Computed values

formula  space group  case  theory  remark  result
orthorhombic SiGe (100)  Pmma  7.8 Å film, hydrogen-capped  LDA  -  ionization energy 4.63 eV
triclinic Mo2TlO2Cl7  P-1  scandium dopant on a molybdenum site (5-fold site), 1 in 8  PBEsol+DMFT  -  largest persistent d-electron local moment in the paramagnet 0.896 Bohr magnetons; largest instantaneous d-shell moment m_inst 1.735 Bohr magnetons
tetragonal VGeO4 (110)  I41md  8.9 Å film  GGA-PBEsol  -  net magnetization 0.17 μB per atom
monoclinic Ga4TeSeS2  Pm  two-dimensional structure, 1 layer  HISS  doubtful  ionization energy 6.05 eV
monoclinic CdKFBr2  P21/m  -  HSE  -  formation energy per atom -1.80 eV atom⁻¹
tetragonal Zn2CdSeTe2 (100)  I-4m2  10.7 Å film  HSE  -  mean distance to the closest neighbouring atom 2.578 Å; geometric slab thickness excluding atomic radii 9.254 Å; minimum atomic pair distance r_min 2.418 Å
monoclinic Nb4TeSe3S4  Pm  -  SCAN+rVV10  doubtful: it includes the strain energy of another functional's geometry  mixing energy relative to NbSeS and NbTeS in the R3m structure -4.079 meV atom⁻¹
monoclinic Sb2OSTe  C2/m  -  r²SCAN+D3(BJ)  -  compression modulus 26 GPa
orthorhombic Mo2Nb2Zr  Cmcm  -  LDA  -  theoretical energy band gap 0.00 eV
tetragonal Sn2CuLi2  I41/amd  -  r²SCAN+SOC  -  formation energy per atom -0.32 eV atom⁻¹
orthorhombic Li2NaAsO4  Pmn21  -  PET-MAD-S 1.6 (machine-learned potential)  -  volume 11.3 Å³/atom
tetragonal SiGe4C3  I-42m  -  GGA-PBEsol  -  elastic tensor component C44 135.2 GPa; mixing energy relative to Si5C3 and Ge5C3 in the I-42m structure 68.76 meV atom⁻¹; Voigt-Reuss-Hill Poisson ratio ν_VRH 0.203; Vickers hardness H_V from an empirical formula 16.27 GPa; longitudinal wave speed c_L in a polycrystal 7.445 km s⁻¹; polycrystalline shear wave velocity 4.542 km s⁻¹
tetragonal Pd12VY3  P4/mmm  neutral missing palladium atom (site 5 of 5), 32-atom cell  r²SCAN  -  mean outward displacement of first-shell atoms from the defect site -0.081 Å; largest displacement of a host atom 0.297 Å
rhombohedral Pt3NiCaO8  R-3m  -  r²SCAN  -  largest single-site spin moment (m_max) 1.700 Bohr magnetons
rhombohedral Ge4S2SeTe (11-20)  R3m  3.9 Å film  r²SCAN  -  electron affinity (EA) 3.86 eV
In3S4  I41/amd  Ti substituting for In (4-fold site), 1 in 12  r²SCAN  -  average DOS within approximately ±0.4 eV of the Fermi level 0.310 states/eV per atom; degree of spin polarisation around E_F 6.18 %; total spin moment per cell 1.998 Bohr magnetons; largest single-site spin moment (m_max) 1.300 Bohr magnetons
rhombohedral Pd3Se8  R-3  neutral interstitial oxygen, 44-atom cell  r²SCAN  -  largest displacement of a host atom 0.271 Å
CaGeO3  C2/c  (001) surface, 5.4 Å film  GGA-PBEsol  -  electron affinity (EA) 2.88 eV
hexagonal AlTa2TiC2  P63/mmc  tin dopant on an aluminum site, 1 in 8  r²SCAN  -  substitution energy E_sub 0.76 eV
rhombohedral Bi2AuAs  R3m  lead dopant on an arsenic site, 1 in 7  r²SCAN  -  average DOS within approximately ±0.4 eV of the Fermi level 0.431 states/eV per atom
monoclinic Al2V5 (100)  C2/m  4.6 Å film  LDA  -  average DOS within approximately ±0.2 eV of the Fermi level 1.298 states/eV per atom
Zr6BSb2  P-62m  -  PET-OMat-S (machine-learned potential)  -  formation energy per atom -0.59 eV atom⁻¹
hexagonal Pb3NiY5  P63/mcm  neutral yttrium on the lead site, 36-atom cell  r²SCAN  doubtful: the result may have an error that comes from the set-up or the analysis  mean outward displacement of first-shell atoms from the defect site -0.025 Å
orthorhombic FeLiO3 (100)  Pnna  7.1 Å film  r²SCAN+rVV10  not the ground state  theoretical energy band gap 0.38 eV